First-principles data

DFT-PBEsol run on MgZnPI [P3m1], +1.6% biaxial strain in the (0001) plane, other dimensions held (remark: without LO-TO splitting) finished: ω_max(Γ) = 366 cm⁻¹
GW (G0W0@PBE) run on AgAsO3 [R3m] finished: computed Eg (direct) = 2.474 eV